1. potassium hexafluoroarsenate (space group C2/m, monoclinic), (001) face, thickness t = 8.4 Å: DFT-HSE06 surface energy 0.03 J/m²